AlMoTi₂ (Ama2, orthorhombic) was studied in PET-MAD-S 1.6 (machine-learned potential), where its average volume per atom equals 15.9 Å^3/atom. CdMg₃S₄ (R3̄m, rhombohedral) was studied in GGA-PBEsol, where its average volume per atom equals 18.0 Å^3/atom. Within r²SCAN+SOC, In₂Ti₃Zn (P4/mmm, tetragonal) is found to have an average volume per atom of 17.7 Å^3/atom. Ge₃Hf₄Nb₂SiTa₂ (C2, monoclinic) was studied in r²SCAN, where its average volume per atom equals 18.1 Å^3/atom.